DFT results

| formula | space group | case | theory | relative change in volume ΔV/V0 [%] |
|---|---|---|---|---|
| Co2AgCuAl6 | P3m1 | at 12 GPa | r2SCAN | -7.613 |
| TaW4Cr4 | I4/mmm | at 3 GPa | r2SCAN | -1.034 |
| Ni2Ag2In5Bi | P3m1 | at 2 GPa | r2SCAN | -2.754 |
| CSe2 (carbon diselenide) | P4_2/mnm | at 2 GPa | HSE06+D3 | -25.93 |